Simulation summary

Si0.5Ge0.5(100), with OH on each dimer's Si and H on its Ge, on alternate sides of the row, recoil ejection of H from the surface, single trajectory, topmost H bonded to 1 surface O atom and given 5.239 eV of kinetic energy along the outward normal, 1.22 nm² supercell, T = 0 K / r2SCAN molecular dynamics / net potential-energy increase ΔE$_{p}$ after 1.81 fs 1.77 eV / net potential-energy increase ΔE$_{p}$ after 4.31 fs 3.68 eV / net potential-energy increase ΔE$_{p}$ after 9.4 fs 4.39 eV / net potential-energy increase ΔE$_{p}$ after 17.12 fs 4.16 eV